Computed values

Within GGA-PBEsol, C2Nb3P2Zr [P3m1, No. 156] is found to have a density of states within about 0.2 eV of the Fermi energy of 0.247 states/eV per atom.
CuPbY [P6_3/mmc, No. 194] was studied in DFT-LDA, where its density of states within about 0.2 eV of the Fermi energy equals 0.336 states/eV per atom.
Within HSE, RuCo2NiAl4 [P4/mmm] is found to have a density of states within about 0.2 eV of the Fermi energy of 0.218 states/eV per atom, a spin polarization near EF of 10.37 % and a maximum local spin moment of 1.262 μ_B.
Within GGA-PBEsol, CrTa7 [I4/mmm, No. 139] (in the unit cell of V7Cr) is found to have a density of states within about 0.2 eV of the Fermi energy of 0.836 states/eV per atom, a Voigt–Reuss–Hill shear modulus of 126.8 GPa, a modulus of elasticity (Hill average) of 353.5 GPa, a c11 of 715.5 GPa, a c12 of 476.4 GPa and a c13 of 465.9 GPa.
Co4MoRhRuTa [Amm2, No. 38] ([100] axis strained uniaxially by +1.5%) was studied in HISS, where its density of states within about 0.2 eV of the Fermi energy equals 0.358 states/eV per atom.
Within r²SCAN, CoFeRhV [Pmmm, No. 47] (remark: doubtful) is found to have a density of states within about 0.2 eV of the Fermi energy of 0.691 states/eV per atom, a ⟨vF⟩ of 3.331 10⁵ m/s, a spin polarization near EF of -83.87 %, a maximum local spin moment of 2.875 μ_B and a μ_orb of the most magnetic element of 0.053 μ_B.
Within DFT-LDA, ordered Zr0.5Ti0.5S0.5Se1.5 [Pm, No. 6] (uniaxial ε_[001] = +1.5%, ε⊥ = 0) is found to have a density of states within about 0.2 eV of the Fermi energy of 0.152 states/eV per atom.
Within GGA-PBEsol, Cu2DySi2 [I4/mmm, No. 139] (remark: doubtful) is found to have a density of states within about 0.2 eV of the Fermi energy of 1.611 states/eV per atom.
Mo2Si2V [P4/mbm, No. 127] was studied in WC, where its density of states within about 0.2 eV of the Fermi energy equals 0.845 states/eV per atom.
BaMgCu2P2 [P-3m1] was studied in HSEsol, where its density of states within about 0.2 eV of the Fermi energy equals 0.032 states/eV per atom.
P2Ru2Ta [P-3m1, No. 164] was studied in GGA-PBEsol, where its density of states within about 0.2 eV of the Fermi energy equals 0.726 states/eV per atom.
Within GGA-PBEsol, Lu4NO3 [Pm-3m, No. 221] (in the unit cell of Sc4NO3) is found to have a density of states within about 0.2 eV of the Fermi energy of 0.231 states/eV per atom, a Voigt–Reuss–Hill shear modulus of 166.1 GPa, a modulus of elasticity (Hill average) of 428.7 GPa, a c11 of 786.1 GPa, a c12 of 119.0 GPa and a c44 of 99.89 GPa.
CuInIrTi [F-43m, No. 216] (+1.6% equibiaxial strain in (111), other strain components zero) was studied in vdW-DF3-opt1, where its density of states within about 0.2 eV of the Fermi energy equals 0.866 states/eV per atom and its ⟨vF⟩ equals 2.837 10⁵ m/s.
orthorhombic CuO2Sr (20 GPa) was studied in r²SCAN, where its density of states within about 0.2 eV of the Fermi energy equals 0.159 states/eV per atom.
Within HSE, AuCoGa2La [P4/nmm, No. 129] is found to have a density of states within about 0.2 eV of the Fermi energy of 0.577 states/eV per atom.
Ir3MoZr4 [I4/mmm, No. 139] was studied in rev-vdW-DF2, where its density of states within about 0.2 eV of the Fermi energy equals 0.458 states/eV per atom.